Ti2NbN3 (010) (Immm, #71), 4.3 Å slab by GGA-PBE → surface energy 1.25 J/m²
marcasite-type RuP2 (Pnnm), (100) surface, 10.2 Å film by GGA-PBE (remark: doubtful: it includes the strain energy of another functional's geometry) → surface energy 2.41 J/m²